Computed values

gas-phase ion-pair formation e⁻ + WO2Me2 → W(O)Me2⁺ + O⁻ + e⁻
functional: r2SCAN-D4//ωB97X-D3(BJ)
remark: not checked against measurements
thermochemical threshold energy at 0 K: 13.60 eV

gas-phase dissociative electron attachment e⁻ + HfCpBr2 → HfCpBr + Br⁻
functional: r2SCAN-D4//ωB97X-D3(BJ)
remark: not checked against measurements; a ground state's spin is unsure
thermochemical threshold energy at 0 K: 1.40 eV

the gas-phase dissociative ionization e⁻ + CrO2(OH)2 → CrO2(OH)⁺ + OH + 2 e⁻
functional: PBE0-D3(BJ)//ωB97X-D3(BJ)
remark: not checked against measurements
thermochemical threshold energy at 0 K: 13.65 eV

the gas-phase dissociative ionization e⁻ + ZrCl3(OCH2CF3) → ZrCl2(OCH2CF3) + Cl⁺ + 2 e⁻
functional: B2GP-PLYP-D3(BJ)//ωB97X-D3(BJ)
remark: not checked against measurements
thermochemical threshold energy at 0 K: 17.89 eV

gas-phase ion-pair formation e⁻ + Si(CH2tBu)Cl3 → Si(CH2tBu)Cl2⁺ + Cl⁻ + e⁻
functional: r2SCAN-D4//ωB97X-D3(BJ)
remark: not checked against measurements
thermochemical threshold energy at 0 K: 7.98 eV

gas-phase dissociative electron attachment e⁻ + Pd(allyl) → Pd⁻ + allyl
functional: ωB97M-V//ωB97X-D3(BJ)
remark: not checked against measurements
thermochemical threshold energy at 0 K: 1.26 eV

the gas-phase dissociative ionization e⁻ + WCl5(NEtMe) → WCl4(NEtMe) + Cl⁺ + 2 e⁻
functional: r2SCAN-D4//ωB97X-D3(BJ)
remark: not checked against measurements
thermochemical threshold energy at 0 K: 15.60 eV

gas-phase dissociative electron attachment e⁻ + Al(NMe2)3 → Al(NMe2)2 + NMe2⁻
functional: B2GP-PLYP-D3(BJ)//ωB97X-D3(BJ)
remark: not checked against measurements
thermochemical threshold energy at 0 K: 3.51 eV